DFT results

monoclinic Te3O8 [C2]
functional: HSE06, on r²SCAN's cells
dE_g/dP (HSE06): 86.8 meV per GPa